formula & space group & case & method & average volume per atom [Å^3/atom] \\
\hline
GeSiO$_4$ & Cmmm & - & PBE+D3(BJ) & 8.7 \\
CoNiSi4 & C2/m & -4.5% biaxial strain in the (010) plane & PET-OMAD-S (machine-learned potential) & 12.0 \\